DFT results

1. Se2 Sn1 Sr1 (P4/mmm): DFT (r2SCAN) (remark: doubtful: the cell and its end members may not have kept one structure) ΔE_mix vs. Fm-3m SnSe and Fm-3m SrSe 17.27 meV atom⁻¹